Calculated properties

Task: estimate the PBE+D3 result for cubic In (space group Im-3m).
Answer: electronic DOS in a window of about ±0.2 eV centered on the Fermi energy 0.498 states/eV per atom and Fermi-surface average of v_F 14.01 10⁵ m/s

Q: What does DFT-LDA give for B2 RuTa?
A: The electronic DOS in a window of about ±0.2 eV centered on the Fermi energy is 1.447 states/eV per atom.

Q: What does GGA-PBE give for hcp Cu ((0001) plane strained biaxially by +1.6%, remaining dimensions unchanged)?
A: The electronic DOS in a window of about ±0.2 eV centered on the Fermi energy is 0.340 states/eV per atom, the Fermi-surface average of v_F is 9.744 10⁵ m/s, the energy relative to the unstrained structure is 6.079 meV atom⁻¹ and the half-trace of the in-plane stress tensor (compression negative) is 4.874 GPa.

Task: estimate the GGA-PBEsol result for hexagonal Mn6GaSn intermetallic (space group P-6m2) (+1.6% uniaxial deformation along [0001], cell otherwise fixed).
Answer: electronic DOS in a window of about ±0.2 eV centered on the Fermi energy 1.367 states/eV per atom, spin polarisation of the electronic states near the Fermi level 43.07 %, highest spin magnetic moment among all atomic sites 1.551 μB, energy relative to the unstrained structure 2.721 meV atom⁻¹ and axial stress under uniaxial loading (tensile positive) 4.977 GPa

Q: What does GGA-PBEsol give for tetragonal calcium copper selenide (CaCuSe2) (space group P4/mmm)?
A: The electronic DOS in a window of about ±0.2 eV centered on the Fermi energy is 0.316 states/eV per atom, the Fermi-surface average of v_F is 6.734 10⁵ m/s, the G_VRH is 16.62 GPa, the E_VRH is 45.21 GPa, the single-crystal elastic constant C11 is 135.0 GPa and the single-crystal elastic constant C12 is 59.52 GPa.

Task: estimate the GGA-PBE result for tetragonal Sr2CdAlBi4 intermetallic (space group I-4m2).
Answer: electronic DOS in a window of about ±0.2 eV centered on the Fermi energy 0.248 states/eV per atom

Task: estimate the optB88-vdW result for Ti2MoWCN (space group Imm2) (+1.5% biaxial strain in the (001) plane).
Answer: electronic DOS in a window of about ±0.2 eV centered on the Fermi energy 0.871 states/eV per atom, energy relative to the unstrained structure 7.440 meV atom⁻¹ and half-trace of the in-plane stress tensor (compression negative) 5.713 GPa

Q: What does WC give for orthorhombic barium iron niobium oxide (Ba2FeNbO6) (space group Pmm2)?
A: The electronic DOS in a window of about ±0.2 eV centered on the Fermi energy is 0.244 states/eV per atom, the spin polarisation of the electronic states near the Fermi level is -50.90 % and the highest spin magnetic moment among all atomic sites is 3.421 μB.

Task: estimate the DFT-LDA result for cubic LiPt7 intermetallic (space group Fm-3m).
Answer: electronic DOS in a window of about ±0.2 eV centered on the Fermi energy 1.125 states/eV per atom, G_VRH 100.8 GPa, E_VRH 269.1 GPa, single-crystal elastic constant C11 372.8 GPa, single-crystal elastic constant C12 221.9 GPa and single-crystal elastic constant C44 122.3 GPa

Task: estimate the GGA-PBE result for trigonal chromium vanadium phosphide (CrVP2) (space group P-3m1) (in the unit cell of CrVAs2).
Answer: electronic DOS in a window of about ±0.2 eV centered on the Fermi energy 0.605 states/eV per atom, Fermi-surface average of v_F 2.902 10⁵ m/s, spin polarisation of the electronic states near the Fermi level 26.84 % and highest spin magnetic moment among all atomic sites 3.120 μB

Q: What does GGA-PBEsol give for orthorhombic palladium nickel germanide (PdNiGe2) (space group Pmc2_1)?
A: The electronic DOS in a window of about ±0.2 eV centered on the Fermi energy is 0.302 states/eV per atom.

Task: estimate the GGA-PBEsol result for rhombohedral cadmium tin antimonide (CdSnSb2) (space group R3m).
Answer: electronic DOS in a window of about ±0.2 eV centered on the Fermi energy 0.217 states/eV per atom and Fermi-surface average of v_F 4.665 10⁵ m/s

Q: What does GGA-PBE give for orthorhombic ordered PbGe0.5Si2.5 (space group Cmm2) (+1.6% uniaxial deformation along [001], cell otherwise fixed) (remark: doubtful)?
A: The electronic DOS in a window of about ±0.2 eV centered on the Fermi energy is 0.080 states/eV per atom.

Q: What does PW91 give for rhombohedral barium titanium hafnium oxide (BaTi2HfO6) (space group R32)?
A: The electronic DOS in a window of about ±0.2 eV centered on the Fermi energy is 0.348 states/eV per atom, the spin polarisation of the electronic states near the Fermi level is 65.26 % and the highest spin magnetic moment among all atomic sites is 0.734 μB.

Task: estimate the RPBE result for Mn3Ru3In2C2 (space group P4mm).
Answer: electronic DOS in a window of about ±0.2 eV centered on the Fermi energy 0.591 states/eV per atom, spin polarisation of the electronic states near the Fermi level -25.70 % and highest spin magnetic moment among all atomic sites 2.639 μB

Q: What does PBEsol+D3(BJ) give for hexagonal close-packed Ag?
A: The electronic DOS in a window of about ±0.2 eV centered on the Fermi energy is 0.282 states/eV per atom and the Fermi-surface average of v_F is 13.03 10⁵ m/s.

Task: estimate the r2SCAN meta-GGA result for tetragonal CNRuTa (space group P4/mmm).
Answer: electronic DOS in a window of about ±0.2 eV centered on the Fermi energy 0.654 states/eV per atom and Fermi-surface average of v_F 3.896 10⁵ m/s

Task: estimate the DFT-LDA result for ScBP2 (space group P-3m1) (+1.5% uniaxial strain along [0001], other dimensions held).
Answer: electronic DOS in a window of about ±0.2 eV centered on the Fermi energy 0.485 states/eV per atom

Q: What does RPBE give for orthorhombic zirconium molybdenum oxide (ZrMoO6) (space group Pmm2) (-2% isotropic strain within the (100) plane)?
A: The electronic DOS in a window of about ±0.2 eV centered on the Fermi energy is 0.960 states/eV per atom.

Q: What does DFT-LDA give for VCuBr2F (space group P2/m) (at 5 GPa)?
A: The electronic DOS in a window of about ±0.2 eV centered on the Fermi energy is 0.495 states/eV per atom, the spin polarisation of the electronic states near the Fermi level is 93.08 % and the highest spin magnetic moment among all atomic sites is 2.897 μB.

Task: estimate the PBE+rVV10L result for hexagonal N2SiZn (space group P-6m2) (at 3 gigapascals).
Answer: electronic DOS in a window of about ±0.2 eV centered on the Fermi energy 0.264 states/eV per atom and Fermi-surface average of v_F 5.178 10⁵ m/s

Q: What does GGA-PBE give for monoclinic CuZr intermetallic (space group Cm) (-1.5% isotropic strain within the (010) plane)?
A: The electronic DOS in a window of about ±0.2 eV centered on the Fermi energy is 1.037 states/eV per atom, the energy relative to the unstrained structure is 4.262 meV atom⁻¹ and the half-trace of the in-plane stress tensor (compression negative) is -2.683 GPa.

Q: What does GGA-PBEsol give for monoclinic GeNiPdSi (space group Pm) ((100) plane strained biaxially by +2%, remaining dimensions unchanged)?
A: The electronic DOS in a window of about ±0.2 eV centered on the Fermi energy is 0.285 states/eV per atom, the energy relative to the unstrained structure is 11.35 meV atom⁻¹ and the half-trace of the in-plane stress tensor (compression negative) is 6.235 GPa.

Task: estimate the PBE+D3(BJ) result for tetragonal tin copper oxide (Sn3CuO4) (space group P4mm).
Answer: electronic DOS in a window of about ±0.2 eV centered on the Fermi energy 0.220 states/eV per atom, spin polarisation of the electronic states near the Fermi level -0.07 % and highest spin magnetic moment among all atomic sites 0.449 μB